Calculated properties

crystal  system  functional  remark  result
*Al(C2H5)F → *Al(C2H5) + *F on NiAl(100) (Al-terminated)  -  harmonic transition-state theory on rev-vdW-DF2  this method missed its lab check on barriers  log₁₀ of the forward rate constant kf (s⁻¹) at 200 °C 8.8; log₁₀ of the forward rate constant kf (s⁻¹) at 300 °C 9.5; log₁₀ of the forward rate constant kf (s⁻¹) at 400 °C 10.0; common logarithm of the rate constant of the back reaction in s⁻¹ per site, at 300 °C and unit coverages 5.9
dissociation of adsorbed CH3CH2CH into adsorbed CH3CH2C and H on the Si/Ti-terminated Ti5Si3(0001) surface  -  harmonic transition-state theory on r2SCAN+rVV10//rev-vdW-DF2  the same calculation in rev-vdW-DF2 missed its lab check on barriers; run without spin, with rev-vdW-DF2's change with spin added; the program warned about an electronic state  log₁₀ of the forward rate constant kf (s⁻¹) at 200 °C 8.8; log₁₀ of the forward rate constant kf (s⁻¹) at 300 °C 9.5; log₁₀ of the forward rate constant kf (s⁻¹) at 400 °C 10.0; common logarithm of the rate constant of the back reaction in s⁻¹ per site, at 300 °C and unit coverages -1.3
EtCp* → cyclo[C(CHCH3)CHCHCHCH]* + H* on Rh(100)  -  harmonic transition-state theory on optB88-vdW//rev-vdW-DF2  the same calculation in rev-vdW-DF2 missed its lab check on barriers  log₁₀ of the forward rate constant kf (s⁻¹) at 200 °C 10.3; log₁₀ of the forward rate constant kf (s⁻¹) at 300 °C 10.6; log₁₀ of the forward rate constant kf (s⁻¹) at 400 °C 10.9; common logarithm of the rate constant of the back reaction in s⁻¹ per site, at 300 °C and unit coverages 6.5
*CH3OH → *CH2OH + *H on Mo(110) predosed with oxygen to 8.0 atoms nm⁻²  surface cell area 1.12 nm²  harmonic transition-state theory on r2SCAN+rVV10//rev-vdW-DF2  the same calculation in rev-vdW-DF2 missed its lab check on clean surfaces' barriers  log₁₀ of the forward rate constant kf (s⁻¹) at 200 °C 1.7; log₁₀ of the forward rate constant kf (s⁻¹) at 300 °C 3.5; log₁₀ of the forward rate constant kf (s⁻¹) at 400 °C 4.8; common logarithm of the rate constant of the back reaction in s⁻¹ per site, at 300 °C and unit coverages 2.6
splitting of surface-bound SiHCl3 into adsorbed SiHCl2 and one chlorine adatom on the silicon-terminated (112) face of tetragonal MoSi2 precovered with 14.5 fluorine atoms per square nanometer  surface cell area 1.24 nm²  harmonic transition-state theory on RPBE//rev-vdW-DF2  the surface itself rearranges; the layer has a lower arrangement that the search missed; the layer rearranges into a higher form than its reference, and a lower one may exist; may include a further rebuilding of the surface; the reactant is unbound in this method, so this means little  log₁₀ of the forward rate constant kf (s⁻¹) at 200 °C -32.0; log₁₀ of the forward rate constant kf (s⁻¹) at 300 °C -24.4; log₁₀ of the forward rate constant kf (s⁻¹) at 400 °C -19.0
the reaction Ru(acac)3* → Ru(CH3C(O)CHC(CH2)O)(acac)2* + H* on Ru(0001) precovered with 5.7 NH per nm²  1.59 nm² cell, acac: acetylacetonate  harmonic transition-state theory on rev-vdW-DF2  this method missed its lab check on clean surfaces' barriers; may be too fast, as any rise to the separated fragments isn't counted  log₁₀ of the forward rate constant kf (s⁻¹) at 200 °C 11.7; log₁₀ of the forward rate constant kf (s⁻¹) at 300 °C 11.8; log₁₀ of the forward rate constant kf (s⁻¹) at 400 °C 11.9
CNH* → CN* + H* on θ-CuAl2(101) (Al/Cu-terminated)  -  harmonic transition-state theory on rev-vdW-DF2  this method missed its lab check on barriers; a much lower path may exist  log₁₀ of the forward rate constant kf (s⁻¹) at 200 °C 3.2; log₁₀ of the forward rate constant kf (s⁻¹) at 300 °C 5.2; log₁₀ of the forward rate constant kf (s⁻¹) at 400 °C 6.7; common logarithm of the rate constant of the back reaction in s⁻¹ per site, at 300 °C and unit coverages 3.2
Al–F bond cleavage in surface-bound Al(CH3CH(CH2)CH3)2F, giving adsorbed Al(CH3CH(CH2)CH3)2 and adsorbed F, on Al-terminated D023 ZrAl3(110)  -  harmonic transition-state theory on rev-vdW-DF2  this method missed its lab check on barriers  log₁₀ of the forward rate constant kf (s⁻¹) at 200 °C 9.0; log₁₀ of the forward rate constant kf (s⁻¹) at 300 °C 9.7; log₁₀ of the forward rate constant kf (s⁻¹) at 400 °C 10.2; common logarithm of the rate constant of the back reaction in s⁻¹ per site, at 300 °C and unit coverages 10.6; log10 of the fraction of gas-phase collisions with the surface that lead to reaction at 300 °C 0.0
*MoOBr → *MoBr + *O on Mo5Si3(110) (Si-terminated)  -  harmonic transition-state theory on rev-vdW-DF2  this method missed its lab check on barriers; the saddle has no imaginary mode on a rigid slab  log₁₀ of the forward rate constant kf (s⁻¹) at 200 °C 8.9; log₁₀ of the forward rate constant kf (s⁻¹) at 300 °C 9.7; log₁₀ of the forward rate constant kf (s⁻¹) at 400 °C 10.2; common logarithm of the rate constant of the back reaction in s⁻¹ per site, at 300 °C and unit coverages 9.0
the reaction CH3NC(CH3)N* → CH3CNCH3* + N* on Ni/Si-terminated NiSi(010) (axes b < a < c)  -  harmonic transition-state theory on r2SCAN+rVV10//rev-vdW-DF2  the same calculation in rev-vdW-DF2 missed its lab check on barriers  log₁₀ of the forward rate constant kf (s⁻¹) at 200 °C 2.2; log₁₀ of the forward rate constant kf (s⁻¹) at 300 °C 4.0; log₁₀ of the forward rate constant kf (s⁻¹) at 400 °C 5.2; common logarithm of the rate constant of the back reaction in s⁻¹ per site, at 300 °C and unit coverages -1.4
the reaction Ti(N(CH3)2)2Cl* → Ti(N(CH3)2)Cl* + N(CH3)2* on Si/Ti-terminated C54-TiSi2(131) (axes a < b < c)  -  harmonic transition-state theory on optB88-vdW//rev-vdW-DF2  the same calculation in rev-vdW-DF2 missed its lab check on barriers  log₁₀ of the forward rate constant kf (s⁻¹) at 200 °C 2.0; log₁₀ of the forward rate constant kf (s⁻¹) at 300 °C 4.0; log₁₀ of the forward rate constant kf (s⁻¹) at 400 °C 5.4; common logarithm of the rate constant of the back reaction in s⁻¹ per site, at 300 °C and unit coverages 2.9
splitting of Pt(CO)2* into co-products Pt(CO)* and CO* on the (111) face of platinum  -  harmonic transition-state theory on rev-vdW-DF2  this method missed its lab check on barriers  log₁₀ of the forward rate constant kf (s⁻¹) at 200 °C 11.1; log₁₀ of the forward rate constant kf (s⁻¹) at 300 °C 11.4; log₁₀ of the forward rate constant kf (s⁻¹) at 400 °C 11.6; common logarithm of the rate constant of the back reaction in s⁻¹ per site, at 300 °C and unit coverages 9.9